Crystal; Case; Functional; Remark; E_seg of Lu from mid-film, negative = favorable [eV per Lu]
freestanding (001)-oriented Hf0.5Zr0.5O2 thin film 6 cation layers thick, cut from the ferroelectric orthorhombic Pca2_1 phase; polar axis c, Hf and Zr in alternate planes, 1×2 cell, with 2 × (OH⁻ added on the positive face and H⁺ added on the negative face), doped with 2 Lu for Hf and 1 O vacancy per 53 Å² cell, dopants in the outermost cation layer at the polarization's negative face; r2SCAN on r2SCAN+rVV10 geometries; "the same calculation in r2SCAN+rVV10 missed its lab check; includes a rearrangement of a face with the dopants in the middle"; -0.168